| crystal | system | theory | remark | result |
|---|---|---|---|---|
| free pair of neutral sodium atoms | lowest electronic state found, spin-unrestricted | scalar-relativistic r2SCAN | - | Nα − Nβ at R = 0.4 Å 2; Nα − Nβ at R = 0.45 Å 2; Nα − Nβ at R = 0.5 Å 2; Nα − Nβ at R = 0.6 Å 2; Nα − Nβ at R = 0.7 Å 2; Nα − Nβ at R = 0.8 Å 0.00 |
| two-atom system of uncharged S and La in free space | lowest electronic state found, spin-unrestricted | scalar-relativistic MP2 | unlike r2SCAN's | Nα − Nβ at R = 1.1 Å 1 |
| two-atom system of uncharged P and Sc in free space | lowest electronic state found, spin-unrestricted | scalar-relativistic r2SCAN | - | Nα − Nβ at R = 1 Å 2; Nα − Nβ at R = 1.1 Å 2; Nα − Nβ at R = 1.2 Å 2; Nα − Nβ at R = 1.3 Å 2; Nα − Nβ at R = 1.4 Å 2; Nα − Nβ at R = 1.5 Å 2 |
| two-atom system of uncharged Br and Sr in free space | lowest electronic state found, spin-unrestricted | scalar-relativistic r2SCAN | - | Nα − Nβ at R = 0.7 Å 1; Nα − Nβ at R = 0.8 Å 1; Nα − Nβ at R = 0.9 Å 1; Nα − Nβ at R = 1 Å 3; Nα − Nβ at R = 1.1 Å 3; Nα − Nβ at R = 1.2 Å 3 |
| two-atom system of uncharged K and Rh in free space | lowest electronic state found, spin-unrestricted | scalar-relativistic ωB97M-V | unlike r2SCAN's | Nα − Nβ at R = 0.4 Å 0.00 |
| two-atom system of uncharged He and In in free space | lowest electronic state found, spin-unrestricted | scalar-relativistic r2SCAN | - | Nα − Nβ at R = 0.7 Å 1; Nα − Nβ at R = 0.8 Å 1; Nα − Nβ at R = 0.9 Å 1; Nα − Nβ at R = 1 Å 1; Nα − Nβ at R = 1.1 Å 1; Nα − Nβ at R = 1.2 Å 1 |
| two-atom system of uncharged O and Kr in free space | lowest electronic state found, spin-unrestricted | scalar-relativistic r2SCAN | - | Nα − Nβ at R = 1.2 Å 0.00; Nα − Nβ at R = 1.3 Å 0.00; Nα − Nβ at R = 1.4 Å 0.00; Nα − Nβ at R = 1.5 Å 0.00; Nα − Nβ at R = 1.6 Å 0.00; Nα − Nβ at R = 1.8 Å 0.00 |
| two-atom system of uncharged He and Mn in free space | lowest electronic state found, spin-unrestricted | scalar-relativistic PBE0 | unlike r2SCAN's | Nα − Nβ at R = 0.35 Å 3 |
| an isolated pair of neutral Mn and Y atoms | lowest electronic state found, spin-unrestricted | scalar-relativistic LDA | unlike r2SCAN's | Nα − Nβ at R = 0.3 Å 2; Nα − Nβ at R = 0.35 Å 0.00; Nα − Nβ at R = 0.45 Å 2; Nα − Nβ at R = 0.5 Å 0.00; Nα − Nβ at R = 1.5 Å 0.00 |
| an isolated pair of neutral Ti and Ga atoms | lowest electronic state found, spin-unrestricted | scalar-relativistic r2SCAN | - | Nα − Nβ at R = 2 Å 5; Nα − Nβ at R = 2.2 Å 5 |
| an isolated pair of neutral Be and Cr atoms | lowest electronic state found, spin-unrestricted | scalar-relativistic ωB97M-V | unlike r2SCAN's | Nα − Nβ at R = 0.45 Å 2; Nα − Nβ at R = 0.5 Å 2; Nα − Nβ at R = 0.6 Å 2; Nα − Nβ at R = 0.7 Å 2; Nα − Nβ at R = 0.8 Å 2; Nα − Nβ at R = 0.9 Å 2 |
| two-atom system of uncharged Mg and Xe in free space | lowest electronic state found, spin-unrestricted | scalar-relativistic r2SCAN | - | Nα − Nβ at R = 0.2 Å 0.00; Nα − Nβ at R = 0.25 Å 0.00; Nα − Nβ at R = 0.3 Å 0.00; Nα − Nβ at R = 0.35 Å 0.00; Nα − Nβ at R = 0.4 Å 2; Nα − Nβ at R = 0.45 Å 4 |